aqueous [Ga(C3H3O4)(H2O)5]²⁺ (octahedral, singlet, ligand bound by 1 carboxyl O, protonated at carboxyl O; ligand, in any protonation state: malonate) was studied in B3LYP-D4/C-PCM with 12 explicit outer waters, where its dav(Ga–O_carboxyl) equals 1.972 Å, its average gallium–water bond length equals 2.001 Å, its number of solute–H···OH₂ hydrogen bonds to the outer waters equals 9 and its H-bond count with outer waters (solute as acceptor) equals 2.